formula; case; functional; remark; result
gas-phase reaction MoCl4(OH) → MoCl3(OH) + Cl; -; ωB97M(2)//PBE0-D3(BJ); -; reaction enthalpy for bond cleavage at 298 K 221.7 kJ mol⁻¹
gas-phase reaction GaH3(CO) → GaH3 + CO; -; r²SCAN-D4//PBE0-D3(BJ); this method missed its lab check; reaction enthalpy for bond cleavage at 298 K 44.6 kJ mol⁻¹
the gas-phase reaction BBr3(SMe2) → BBr3 + Me2S; -; CCSD(T)//PBE0-D3(BJ); -; reaction enthalpy for bond cleavage at 298 K 82.0 kJ mol⁻¹
gas-phase reaction La(dmp)3 → La(dmp)2 + dmp; dmp: 3-dimethylaminopropyl; ωB97M(2)//PBE0-D3(BJ); "not checked against measurements; the functionals disagree widely"; reaction enthalpy for bond cleavage at 298 K 323.9 kJ mol⁻¹
gas-phase reaction Si(OMe)3(dmp) → Si(OMe)3 + dmp; dmp: 3-dimethylaminopropyl; CCSD(T)//PBE0-D3(BJ); not checked against measurements; reaction enthalpy for bond cleavage at 298 K 395.6 kJ mol⁻¹
gas-phase reaction Mo(CF3)Cl5 → MoCl5 + CF3; -; ωB97M-V//PBE0-D3(BJ); -; "reaction enthalpy for bond cleavage at 298 K 26.6 kJ mol⁻¹; reaction Gibbs free energy at 298 K and 1 bar -29 kJ mol⁻¹; reaction Gibbs free energy at 500 K and 1 bar -66 kJ mol⁻¹; reaction Gibbs free energy at 700 K and 1 bar -103 kJ mol⁻¹"
gas-phase reaction NiBr → Ni + Br; -; r²SCAN-D4//PBE0-D3(BJ); a ground state's spin is unsure; reaction enthalpy for bond cleavage at 298 K 323.4 kJ mol⁻¹
gas-phase reaction P(CF3)Cl2 → PCl2 + CF3; -; ωB97M-V//PBE0-D3(BJ); -; "reaction enthalpy for bond cleavage at 298 K 274.5 kJ mol⁻¹; reaction Gibbs free energy at 298 K and 1 bar 220 kJ mol⁻¹; reaction Gibbs free energy at 500 K and 1 bar 182 kJ mol⁻¹; reaction Gibbs free energy at 700 K and 1 bar 146 kJ mol⁻¹"
gas-phase reaction TeI → Te + I; -; ωB97M-V//PBE0-D3(BJ); spin-orbit coupling is treated only roughly; "reaction enthalpy for bond cleavage at 298 K 166.0 kJ mol⁻¹; reaction Gibbs free energy at 298 K and 1 bar 139 kJ mol⁻¹; reaction Gibbs free energy at 500 K and 1 bar 120 kJ mol⁻¹; reaction Gibbs free energy at 700 K and 1 bar 101 kJ mol⁻¹"
the gas-phase reaction Zr(NH2)4 → Zr(NH2)3 + NH2; -; ωB97M(2)//PBE0-D3(BJ); not checked against measurements; reaction enthalpy for bond cleavage at 298 K 414.9 kJ mol⁻¹
gas-phase reaction LaF → La + F; -; CCSD(T)//PBE0-D3(BJ); "not checked against measurements; spin-orbit coupling is treated only roughly; a ground state's spin is unsure"; reaction enthalpy for bond cleavage at 298 K 643.9 kJ mol⁻¹
gas-phase reaction BiMe2(tBu) → BiMe2 + tBu; -; ωB97M(2)//PBE0-D3(BJ); not checked against measurements; reaction enthalpy for bond cleavage at 298 K 192.0 kJ mol⁻¹
gas-phase reaction Cu(hfac)2(CO) → Cu(hfac)2 + CO; hfac: hexafluoroacetylacetonato; ωB97M(2)//PBE0-D3(BJ); "this method missed its lab check; a ligand is only loosely held"; reaction enthalpy for bond cleavage at 298 K 13.9 kJ mol⁻¹
gas-phase reaction Mo(CO)5(PH3) → Mo(CO)5 + PH3; -; PBE0-D3(BJ); this method missed its lab check; "reaction enthalpy for bond cleavage at 298 K 145.6 kJ mol⁻¹; entropy of reaction, ΔS_rxn (T = 298 K, P = 1 bar) 124 J/(mol K)"
gas-phase reaction InH2(OMe) → InH2 + OMe; -; PBE0-D3(BJ); not checked against measurements; "reaction enthalpy for bond cleavage at 298 K 306.1 kJ mol⁻¹; entropy of reaction, ΔS_rxn (T = 298 K, P = 1 bar) 150 J/(mol K)"
gas-phase reaction Ge(NMe2) → Ge + NMe2; -; ωB97M-V//PBE0-D3(BJ); not checked against measurements; "reaction enthalpy for bond cleavage at 298 K 300.9 kJ mol⁻¹; reaction Gibbs free energy at 298 K and 1 bar 262 kJ mol⁻¹; reaction Gibbs free energy at 500 K and 1 bar 235 kJ mol⁻¹; reaction Gibbs free energy at 700 K and 1 bar 208 kJ mol⁻¹"
the gas-phase reaction Hf(NMe2)3(OMe) → Hf(NMe2)2(OMe) + NMe2; -; CCSD(T)//PBE0-D3(BJ); not checked against measurements; reaction enthalpy for bond cleavage at 298 K 392.6 kJ mol⁻¹
gas-phase reaction Si(NMe2) → Si + NMe2; -; ωB97M-V//PBE0-D3(BJ); not checked against measurements; "reaction enthalpy for bond cleavage at 298 K 385.6 kJ mol⁻¹; reaction Gibbs free energy at 298 K and 1 bar 343 kJ mol⁻¹; reaction Gibbs free energy at 500 K and 1 bar 314 kJ mol⁻¹; reaction Gibbs free energy at 700 K and 1 bar 285 kJ mol⁻¹"
gas-phase reaction AlH2(NCO) → AlH2 + NCO; -; PBE0-D3(BJ); not checked against measurements; "reaction enthalpy for bond cleavage at 298 K 505.7 kJ mol⁻¹; entropy of reaction, ΔS_rxn (T = 298 K, P = 1 bar) 152 J/(mol K)"
gas-phase reaction Ti(OMe)4(NMe3) → Ti(OMe)4 + NMe3; -; r²SCAN-D4//PBE0-D3(BJ); not checked against measurements; reaction enthalpy for bond cleavage at 298 K 59.7 kJ mol⁻¹
the gas-phase reaction AlH3(NEtMe2) → AlH3 + NEtMe2; -; CCSD(T)//PBE0-D3(BJ); -; reaction enthalpy for bond cleavage at 298 K 135.3 kJ mol⁻¹
gas-phase reaction GaH2(NHMe) → GaH2 + NHMe; -; ωB97M-V//PBE0-D3(BJ); not checked against measurements; "reaction enthalpy for bond cleavage at 298 K 359.4 kJ mol⁻¹; reaction Gibbs free energy at 298 K and 1 bar 310 kJ mol⁻¹; reaction Gibbs free energy at 500 K and 1 bar 276 kJ mol⁻¹; reaction Gibbs free energy at 700 K and 1 bar 243 kJ mol⁻¹"
the gas-phase reaction SnH3(hmds) → SnH3 + hmds; hmds: bis(trimethylsilyl)amido; CCSD(T)//PBE0-D3(BJ); not checked against measurements; reaction enthalpy for bond cleavage at 298 K 343.8 kJ mol⁻¹
gas-phase reaction TaF3(OH)2 → TaF2(OH)2 + F; -; CCSD(T)//PBE0-D3(BJ); -; reaction enthalpy for bond cleavage at 298 K 592.3 kJ mol⁻¹